PET-OMat-S (machine-learned potential) run on orthorhombic intermetallic ZnPd2Al4 (Cmmm) finished: B0 = 112 GPa